monoclinic Sc2Tc3Si4 in P21/c by r²SCAN → magnetic moment 0.00 μB per atom
V4Pd5 in Immm by r²SCAN → density ρ 9.33 g/cm^3, energy relative to competing phases 23 meV per atom, cohesive energy per atom 4.60 eV per atom, N(EF) 0.94 per eV per atom
tetragonal LiNd2Si2 (2 1 0) surface in P4/mbm by r²SCAN → surface energy γ 1.15 J/m2
cubic NbOs (2 2 1) surface in Pm-3m by r²SCAN → work function φ 4.00 eV
cubic elemental tin (Sn) in F-43m, spin-paired calculation by r2SCAN+rVV10 → E_f 0.04 eV per atom; vs experiment: Sn (grey tin, Fd-3m): formation enthalpy = -2.09 kJ/mol (298 K, relative to white tin)
monoclinic NeY3Ni19B10 in C2/m, spin-paired calculation by r²SCAN → density ρ 7.50 g/cm^3, cohesive energy per atom 5.22 eV per atom, N(EF) 0.489 per eV per atom
triclinic Lu7Nb8WC16 in P-1 by r²SCAN → atomic volume 12.2 Å³/atom
B32 LiGa by r2SCAN+rVV10 → density ρ 4.38 g/cm^3, cohesive energy per atom 2.69 eV per atom, N(EF) 0.082 per eV per atom